Calculated properties

formula & case & functional & remark & result \\
\hline
m-hafnium dioxide & Al incorporated on the Hf sublattice paired with an interstitial Li atom, in its lowest form at each charge & hybrid DFT (HSE06) & not checked against measurements & relaxation volume (charge +1, Fermi level at the valence band top) -1.2 Å³; relaxation volume (charge +1, Fermi level at the conduction band bottom) -1.1 Å³ \\
the asymmetric 61.9° grain boundary (1 -5 5)/(-7 -1 1) (Σ17) in fluorite CoSi2 & - & DFT (PBEsol) & not checked against measurements; may depend on the cell's size & grain boundary energy 1.04 J/m² \\
atomic iodine overlayer on the Ni/Si-terminated (010) surface of NiSi (b < a < c setting) & 1.16 nm² cell & r²SCAN+rVV10//rev-vdW-DF2 & not checked against measurements & mean formation energy per adsorbate (6.1 per nm², against I2(g)) -1.68 eV; mean formation energy per adsorbate (6.9 per nm², against I2(g)) -1.54 eV; mean formation energy per adsorbate (7.8 per nm², against I2(g)) -1.47 eV \\
gaseous SiCl3⁻ & singlet, anion of: silicon trichloride & ωB97X-D3(BJ) & - & Hirshfeld charge on the Si atom -0.05 e; Hirshfeld charge on each Cl atom -0.32 e \\